formula	case	functional	remark	log10 of the rate of crossing the barrier in s⁻¹ (from the gas at 1 Torr, per free site, 25 °C)	log10 of the rate of crossing the barrier in s⁻¹ (from the gas at 1 Torr, per free site, 250 °C)	log10 of the rate of crossing the barrier in s⁻¹ (from the gas at 1 Torr, per free site, 600 °C)	log10 of the rate constant of crossing the barrier in s⁻¹ (from the adsorbed state, 25 °C)	log10 of the rate constant of crossing the barrier in s⁻¹ (from the adsorbed state, 250 °C)	log10 of the rate constant of crossing the barrier in s⁻¹ (from the adsorbed state, 600 °C)
Ge(110) covered by 1 ML H (one per top Ge atom)	etch step Br2(g) → Br (held as an anion, near the surface but with no covalent bond to it) + Br (on the site's own Ge and its neighbour Ge), with the surface's Ge-Ge parted (the first reaction of Br2 near the Ge-Ge back bond of (*Ge)(*GeH)2GeBr), cell area 1.36 nm²	transition-state theory on rev-vdW-DF2//r2SCAN+rVV10	r2SCAN+rVV10 missed its lab check on barriers; a lower path may exist; another bond may react more easily	-3.5	-1.1	0.2	1.0	5.9	8.5
low-cristobalite SiO₂(101) carrying 4.9 single silanol (≡Si–OH) sites per nm²	etch step (*NH)SiF2(CH3) + H2O(g) → *NH2 + SiF2(CH3)(OH)(g) (H2O breaking the last Si-N back bond), in-plane cell area of 1.63 nm²	transition-state theory on rev-vdW-DF2//r2SCAN+rVV10	r2SCAN+rVV10 missed its lab check on barriers	-6.2	-2.7	-0.7	-4.8	2.7	6.7